hexagonal Sr₃FeN₃ (space group No. 176) by SOGGA -> DOS near EF (about ±0.4 eV) 0.377 states/eV per atom, largest atomic spin magnetic moment 1.575 Bohr magnetons
tetragonal TaCo₄Al₃ (space group No. 139), Zn replacing Al (site 2 of 2), 1 out of 12 by PBEsol (remark: doubtful) -> spin polarisation near the Fermi level 30.04 %, net μ_spin per cell 7.622 Bohr magnetons
orthorhombic YCu₂Zn (space group No. 62) by LDA -> DOS near EF (about ±0.4 eV) 0.533 states/eV per atom
orthorhombic V₉Cu (space group No. 65), (010) slab, t_film = 5.9 Å by HSE06 -> WF 4.72 eV
rhombohedral Li₂CaAg₂As₂ (space group No. 166) by PBEsol (remark: without LO-TO splitting) -> highest phonon wavenumber at q = 0 (without LO–TO splitting) 369 cm-1
monoclinic Sr₃In₄Ge₂ (space group No. 12) by PBEsol -> mean atomic volume 27.5 Å³/atom
MnAlSi (space group P4/nmm), (001) surface, 11.4 Å film by r2SCAN -> WF 4.82 eV
MoSTe, Sb substituting for Mo (8-fold site) in a sheet, 1 in 12 by HSE06 (remark: doubtful) -> VBM depth below vacuum 5.37 eV
AuCu8, (101) film, about 10 Å thick ({311} on the underlying cubic axes), with Pd for the outermost Cu by PBEsol -> avg. NN distance rNN 2.510 Å, distance between the outermost atomic planes 8.898 Å, nearest-neighbour separation between a substitutional atom and the host film 2.488 Å
tetragonal CaPt₂AlSi (space group No. 129), neutral C interstitial, 30-atom cell, chemical potentials of the pure elements by HSE06 (remark: doubtful: it includes the strain energy of another functional's geometry) -> formation energy E_f 1.81 eV
tetragonal ScHf₄Rh₅ (space group No. 123), (110) slab, t_film = 6.9 Å by HSE06 -> calculated band gap Eg 0.00 eV
tetragonal SrMg₂Ir₂ (space group No. 139), (100) slab, t_film = 13.1 Å by PET-OMAD-S (machine-learned potential) -> γ_surf 1.17 J m⁻²
RuO2 (space group Pa-3), Ni substituting for Ru, 1 in 16 by r2SCAN -> DOS near EF (about ±0.4 eV) 0.487 states/eV per atom
orthorhombic LiCaBi (space group No. 62), (100) slab, t_film = 15.4 Å by rMS-RPBEl -> VBM depth below vacuum 3.25 eV
rhombohedral Ag₂Cu₂In (space group No. 166), (101̄1) slab, t_film = 5.0 Å by PBEsol -> γ_surf 0.81 J m⁻²
orthorhombic Sc₃Ir₂Cu (space group No. 65), (100) slab, t_film = 4.6 Å by HSE06 -> WF 3.27 eV
orthorhombic La₄Ti₂Zn₂Bi₃AsO₄ (space group No. 42) by r2SCAN+D3(BJ) -> DOS near EF (about ±0.4 eV) 0.532 states/eV per atom
rhombohedral Al₂MoW₄ (space group No. 166) by r2SCAN+D3(BJ) -> mean atomic volume 15.4 Å³/atom
hexagonal YIr₃B₂ (space group No. 191), C replacing B, 1 out of 12 by PBEsol -> a-axis length 5.400 Å, c lattice constant 3.137 Å, avg. dopant–NN distance (6 neighbors) 2.156 Å, per-atom volume change ΔV/V0 -0.182 %
Ca2HgBr6 (space group C2/m), sheet, 4 layers by HSE12s+SOC -> calculated Eg (direct) 3.165 eV
orthorhombic AlB₄N₅ (space group No. 44) by DD-r2SCANH -> calculated max. energy gap near EF 5.552 eV, calculated electronic gap between occupied and empty levels 5.552 eV
trigonal Ga₃AlSe₄ (space group No. 156) by PET-MAD-S 1.6+D3(BJ) (machine-learned potential) -> elastic modulus C44 9.04 GPa, νH 0.249
K2Po (space group Fm-3m), (111) surface, 4.8 Å film by WC -> electron affinity (EA) 1.72 eV
rhombohedral NaBS₂ (space group No. 167), Pb replacing Na, 16.7% Pb doping by LC-ωPBE -> net μ_spin per cell 1 Bohr magnetons, largest atomic spin magnetic moment 0.209 Bohr magnetons
fcc Au, (0001) slab, t_film = 9.8 Å by PBEsol -> WF 5.25 eV; vs experimental value: Au (Fm-3m): work function = 4.9 eV (293 K, typical value)
MAX-phase Ti₂AlN, Ag replacing Al, 12.5% Ag doping by HSE06 -> DOS near EF (about ±0.4 eV) 0.338 states/eV per atom
PdAuAgCu (space group P4mm), (110) surface, 4.0 Å film by PET-MAD-S 1.6 (machine-learned potential) -> γ_surf 1.34 J m⁻²
monoclinic Ba₃Ga₂Si₂ (space group No. 12), In replacing Si, 1 out of 10 by PBEsol (remark: doubtful: it relaxed to a cell whose proportions differ from the given one's by over 8%) -> DOS near EF (about ±0.4 eV) 0.552 states/eV per atom
orthorhombic Y₂ScN₃ (space group No. 36) by r2SCAN -> a-axis length 11.75 Å, cell parameter along the b axis 6.734 Å, c lattice constant 4.828 Å
Ir3RhIn4 (space group I4/mmm), neutral In-on-Ir antisite (14-fold site), 32-atom cell, from the pure elements by r2SCAN+SOC (remark: doubtful: it includes the strain energy of another functional's geometry) -> formation energy E_f 1.83 eV
triclinic Cd₃Hg₂Se₄Te (space group No. 1), Al replacing Hg (next to 2 Se and 2 Te), 1 out of 6 by PET-OMat-S+D3(BJ) (machine-learned potential) -> substitution energy E_sub -1.03 eV
tetragonal TiIr₂Ga (space group No. 139), neutral Ir on the Ga site, 32-atom simulation cell by r2SCAN -> DOS near EF (about ±0.4 eV) 0.315 states/eV per atom